First-principles data

NaLiPd3O4 [Imm2] by HISS (remark: doubtful) => mean electron mass 1.06 m_e
half-Heusler GaPtTa by WC => mean electron mass 0.19 m_e
BeCdGe2P4 [I-4] by LDA => mean electron mass 0.26 m_e
rhombohedral GaAl₃As₃Bi [R3m, #160] by PBEsol (remark: doubtful: the gap is so narrow that the bands may be inverted) => mean electron mass 0.05 m_e
trigonal YCaLiF₆ [P3, #143] by WC => mean electron mass 0.71 m_e
rhombohedral Sc₂MgO₄ [R3m, #160] by mBJ => mean electron mass 1.31 m_e
tetragonal HgLiKTe₂ [I-4m2, #119] by HSE06 => mean electron mass 0.14 m_e
tetragonal AlCuSiSe₄ [I-4, #82] by PBEsol => mean electron mass 0.26 m_e
InGaAl3Sb5 [R3m] by r2SCAN => mean electron mass 0.07 m_e
tetragonal ordered InP₀.₈Sb₀.₂ [I-4m2, #119] by r2SCAN => mean electron mass 0.05 m_e
tetragonal ordered Cs₀.₅Rb₁.₅S [P-4m2, #115] by PBEsol => mean electron mass 0.34 m_e
trigonal SnInRbBr₆ [P312, #149] by LDA => mean electron mass 0.85 m_e
rhombohedral YAgTe₂ [R3m, #160] by PBEsol (remark: doubtful) => mean electron mass 0.87 m_e
orthorhombic Mg₃PbSSe₃ [Pmm2, #25] by PBEsol => mean electron mass 0.48 m_e
monoclinic Cd₂Ag₂Cs₂Te₃Se [C2, #5] by r2SCAN => mean electron mass 0.20 m_e
MgTiIrGa [F-43m] by SCAN+rVV10 (remark: doubtful) => mean electron mass 1.26 m_e
trigonal Be₂LiNaAs₂ [P-3m1, #164] by TASK (remark: doubtful) => mean electron mass 0.65 m_e
rhombohedral LaCsTe₂ [R3m, #160] by rVV10 => mean electron mass 0.61 m_e
monoclinic Te₅Se₃O₁₆ [Pm, #6] by LDA => mean electron mass 0.93 m_e
orthorhombic InCs₂Sb [Amm2, #38] by SCAN+rVV10 (remark: doubtful: the gap is so narrow that the bands may be inverted) => mean electron mass 0.83 m_e
rhombohedral AlCuF₆ [R-3, #148] by r2SCAN+D3(BJ)-ATM (remark: doubtful) => mean electron mass 6.56 m_e
Zn2SnTe4 [I-4] by HSE06 (remark: doubtful) => mean electron mass 0.36 m_e
orthorhombic Zn₄CdSe₄Te [Imm2, #44] by PBEsol => mean electron mass 0.08 m_e
trigonal AgYSeS [P3m1, #156], (1,1) superlattice by PBEsol (remark: doubtful) => mean electron mass 0.25 m_e
rhombohedral AgScSSe [R3m, #160] by r2SCAN => mean electron mass 0.72 m_e
monoclinic In₂Ag₂SSe₃ [C2, #5] by HISS => mean electron mass 0.14 m_e
tetragonal LiRbTeO₄ [I-4, #82] by r2SCAN+D3(BJ)-ATM => mean electron mass 0.68 m_e
rhombohedral La₂TeH₄ [R-3m, #166] by mBEEF (remark: doubtful) => mean electron mass 0.99 m_e
monoclinic Tl₂MgCl₄ [C2/m, #12] by r2SCAN => mean electron mass 0.78 m_e
triclinic Pd₂RbCs₃Te₃Se [P1, #1] by r2SCAN (remark: doubtful) => mean electron mass 0.65 m_e
rhombohedral AlGa₄PAs₄ [R3m, #160] by r2SCAN => mean electron mass 0.09 m_e
trigonal Zn₂KCsP₂ [P-3m1, #164] by vdW-DF => mean electron mass 0.11 m_e